Simulation summary

r2SCAN gives Al4Au2Zr3 (C2/m, no. 12) an ε_2^inter(3 eV) of 13 and an ε_2^inter(5 eV) of 12. r2SCAN predicts that InAgBaGe2 (I-4m2, no. 119) has an ε_2^inter(3 eV) of 18 and an ε_2^inter(5 eV) of 6.1. r2SCAN predicts that CdCuSm (P-62m, no. 189) has an ε_2^inter(3 eV) of 8.5 and an ε_2^inter(5 eV) of 7.1. r2SCAN gives Al6Ga12Pd (R-3, no. 148) an ε_2^inter(3 eV) of 14 and an ε_2^inter(5 eV) of 3.4. r2SCAN predicts that Zn2Mg6Ba (P4/mmm, no. 123) has an ε_2^inter(0.5 eV) of 86, an ε_2^inter(0.75 eV) of 54, an ε_2^inter(1 eV) of 38, an ε_2^inter(1.25 eV) of 40, an ε_2^inter(1.5 eV) of 23 and an ε_2^inter(2 eV) of 17. r2SCAN gives AgCaSi2 (Pnma, no. 62) an ε_2^inter(3 eV) of 15 and an ε_2^inter(5 eV) of 7.5. r2SCAN gives Al4IrYSi2 (P4/mmm, no. 123) an ε_2^inter(3 eV) of 15 and an ε_2^inter(5 eV) of 10. r2SCAN gives Y2Rh3Ir2B4 (Fmmm) an ε_2^inter(3 eV) of 12 and an ε_2^inter(5 eV) of 8.8. r2SCAN predicts that Zr4SnC2S (P-6m2) has an ε_2^inter(0.5 eV) of 37, an ε_2^inter(0.75 eV) of 34, an ε_2^inter(1 eV) of 33, an ε_2^inter(1.25 eV) of 27, an ε_2^inter(1.5 eV) of 24 and an ε_2^inter(2 eV) of 14. r2SCAN predicts that Al2InAu2 (P63/mmc, no. 194) has an ε_2^inter(3 eV) of 14 and an ε_2^inter(5 eV) of 3.7. r2SCAN predicts that NbCrB4 (P6/mmm) has an ε_2^inter(3 eV) of 14 and an ε_2^inter(5 eV) of 9.1. r2SCAN gives Fe4ZrP12 (Im-3, no. 204) an ε_2^inter(3 eV) of 16 and an ε_2^inter(5 eV) of 20. r2SCAN gives AlNbHf10Sb4 (I422, no. 97) an ε_2^inter(0.5 eV) of 76, an ε_2^inter(0.75 eV) of 39, an ε_2^inter(1 eV) of 32, an ε_2^inter(1.25 eV) of 28, an ε_2^inter(1.5 eV) of 22 and an ε_2^inter(2 eV) of 20. r2SCAN gives PrGeSi (Imma) an ε_2^inter(0.5 eV) of 60, an ε_2^inter(0.75 eV) of 52, an ε_2^inter(1 eV) of 42, an ε_2^inter(1.25 eV) of 37, an ε_2^inter(1.5 eV) of 30 and an ε_2^inter(2 eV) of 18. r2SCAN predicts that RuNbLaGe2 (I-4m2, no. 119) has an ε_2^inter(0.5 eV) of 36, an ε_2^inter(0.75 eV) of 34, an ε_2^inter(1 eV) of 29, an ε_2^inter(1.25 eV) of 22, an ε_2^inter(1.5 eV) of 21 and an ε_2^inter(2 eV) of 19. r2SCAN gives BaPdIn3 (Cmcm) an ε_2^inter(3 eV) of 10 and an ε_2^inter(5 eV) of 4.5. r2SCAN predicts that Au2Mg5Ca (Immm, no. 71) has an ε_2^inter(3 eV) of 4.7 and an ε_2^inter(5 eV) of 2.2. r2SCAN gives RhMoP (Pnma, no. 62) an ε_2^inter(3 eV) of 20 and an ε_2^inter(5 eV) of 12. r2SCAN gives Al5Ga6Ag (C2/m, no. 12) an ε_2^inter(3 eV) of 12 and an ε_2^inter(5 eV) of 2.0. r2SCAN gives Ge (I4/mmm, no. 139) an ε_2^inter(0.5 eV) of 1.9, an ε_2^inter(0.75 eV) of 2.3, an ε_2^inter(1 eV) of 2.2, an ε_2^inter(1.25 eV) of 2.2, an ε_2^inter(1.5 eV) of 2.7 and an ε_2^inter(2 eV) of 5.3. r2SCAN predicts that Pt3Rh3Hf2 (Pmmm, no. 47) has an ε_2^inter(3 eV) of 27 and an ε_2^inter(5 eV) of 11. r²SCAN+rVV10 predicts that YSe2S (Cmcm) has an ε_2^inter(0.5 eV) of 20, an ε_2^inter(0.75 eV) of 19, an ε_2^inter(1 eV) of 6.4, an ε_2^inter(1.25 eV) of 3.6, an ε_2^inter(1.5 eV) of 2.4 and an ε_2^inter(2 eV) of 1.2. r2SCAN gives W2B3 (Imm2, no. 44) an ε_2^inter(3 eV) of 14 and an ε_2^inter(5 eV) of 10. r2SCAN gives NbHf (P21/m, no. 11) an ε_2^inter(3 eV) of 15 and an ε_2^inter(5 eV) of 12. r2SCAN predicts that Mo2Y2Si2C (C2/m, no. 12) has an ε_2^inter(0.5 eV) of 40, an ε_2^inter(0.75 eV) of 31, an ε_2^inter(1 eV) of 29, an ε_2^inter(1.25 eV) of 26, an ε_2^inter(1.5 eV) of 22 and an ε_2^inter(2 eV) of 20. r2SCAN predicts that Cu4Sc2YGe4 (Immm, no. 71) has an ε_2^inter(3 eV) of 17 and an ε_2^inter(5 eV) of 10. r2SCAN predicts that Y3Ge2S (Immm, no. 71) has an ε_2^inter(0.5 eV) of 34, an ε_2^inter(0.75 eV) of 22, an ε_2^inter(1 eV) of 14, an ε_2^inter(1.25 eV) of 14, an ε_2^inter(1.5 eV) of 10 and an ε_2^inter(2 eV) of 8.8. r2SCAN predicts that Zn8Au2Ag (Immm, no. 71) has an ε_2^inter(3 eV) of 14 and an ε_2^inter(5 eV) of 2.4. r2SCAN gives AgPtLa (Pmma, no. 51) an ε_2^inter(3 eV) of 11 and an ε_2^inter(5 eV) of 6.9. r2SCAN gives Al2ZnAuLa (I-4m2, no. 119) an ε_2^inter(0.5 eV) of 48, an ε_2^inter(0.75 eV) of 26, an ε_2^inter(1 eV) of 21, an ε_2^inter(1.25 eV) of 21, an ε_2^inter(1.5 eV) of 16 and an ε_2^inter(2 eV) of 21. r²SCAN+rVV10 predicts that In5ZnSe8 (F-43m, no. 216) has an ε_2^inter(3 eV) of 5.0 and an ε_2^inter(5 eV) of 10. r2SCAN predicts that IrRhW2 (Pmm2, no. 25) has an ε_2^inter(0.5 eV) of 27, an ε_2^inter(0.75 eV) of 22, an ε_2^inter(1 eV) of 25, an ε_2^inter(1.25 eV) of 26, an ε_2^inter(1.5 eV) of 28 and an ε_2^inter(2 eV) of 19.